DFT-LDA gives ScTi3N4 [Cmmm] a formation energy of -2.18 eV atom⁻¹.
HSEsol predicts that pyrochlore Lu2Ti2O7 [Fd-3m] has a formation energy of -3.55 eV atom⁻¹.
HSE06 hybrid DFT gives Ag2CuPS4 [I-4] a formation energy of -0.32 eV atom⁻¹.
HSE06 hybrid DFT gives TbBiV2O8 [I-4m2] a formation energy of -2.56 eV atom⁻¹.
r2SCAN+U gives BaCoO2 [P3121] a formation energy of -2.09 eV atom⁻¹.
r2SCAN meta-GGA gives CuIr2O6 [P321] a formation energy of -0.77 eV atom⁻¹.
HSE06 hybrid DFT gives cubic BaSnO3 [Pm-3m] a formation energy of -2.25 eV atom⁻¹.
r2SCANh gives TiSn2O4 [P42/mbc] a formation energy of -2.20 eV atom⁻¹.
r2SCAN meta-GGA predicts that Zn2TiO4 [Pnma] has a formation energy of -2.29 eV atom⁻¹. When Zn2TiO4 (Fd-3m) is measured, the formation enthalpy is -393.1 kcal/mol, or -2.435 eV/atom (298 K).
r2SCAN meta-GGA gives Bi12Ta3WO28 [P1] a formation energy of -1.82 eV atom⁻¹.
r2SCAN+rVV10 gives Hf6CoBi2 [P-62m] a formation energy of -0.29 eV atom⁻¹.
r2SCAN+U gives Fe17Ti11O42 [P1] a formation energy of -2.39 eV atom⁻¹.
rev-vdW-DF2 predicts that Ge3TeSe2 [P-3m1] has a formation energy of -0.18 eV atom⁻¹.
r2SCAN+rVV10 gives AgCdGaTe3 [I-42d] a formation energy of -0.36 eV atom⁻¹.
r2SCAN+rVV10 gives TiSe5 [Cmcm] a formation energy of -0.65 eV atom⁻¹.
r2SCAN meta-GGA gives TaSbO4 [Pnna] a formation energy of -2.42 eV atom⁻¹.
r2SCAN meta-GGA predicts that Bi2Mn2O7 [I-42d] has a formation energy of -1.66 eV atom⁻¹.
r2SCANh predicts that Cu8In7RhSe8S8 [C2] has a formation energy of -0.58 eV atom⁻¹.
DFT-LDA predicts that Hf2Ga3C4 [P63/mmc] has a formation energy of -0.16 eV atom⁻¹.
r2SCAN meta-GGA gives Zr3WN6 [Iba2] a formation energy of -1.40 eV atom⁻¹.
r2SCAN meta-GGA gives wolframite-type MgMoO4 a formation energy of -2.50 eV atom⁻¹. As measured, MgMoO4 (C2/m) has a formation enthalpy of -1400.8 kJ/mol (298 K).
r2SCAN meta-GGA gives YZrGa3 [Cmcm] a formation energy of -0.55 eV atom⁻¹.
HSEsol predicts that AgZn2O(BO3) [P21/c] has a formation energy of -1.57 eV atom⁻¹.
r2SCAN meta-GGA predicts that KHo(CO3)2 [C2/c] has a formation energy of -2.34 eV atom⁻¹.
r2SCAN meta-GGA gives K2NaFeO3 [Cmme] a formation energy of -1.67 eV atom⁻¹.
r2SCAN meta-GGA gives CrB-type YGe a formation energy of -0.98 eV atom⁻¹.
r2SCAN meta-GGA gives HfBeB [P63/mmc] a formation energy of -0.65 eV atom⁻¹.
r2SCAN meta-GGA gives Nb16V15TeO80 [Cm] a formation energy of -2.65 eV atom⁻¹.
r2SCAN meta-GGA gives Na3B5O8S [P21/c] a formation energy of -2.35 eV atom⁻¹.
r2SCAN meta-GGA gives RbBiSiS4 [P21/c] a formation energy of -0.93 eV atom⁻¹.
r2SCAN meta-GGA predicts that CaSiP2 [P41212] has a formation energy of -0.81 eV atom⁻¹.
r2SCAN meta-GGA predicts that pyrochlore Tl2Mn2O7 has a formation energy of -1.48 eV atom⁻¹.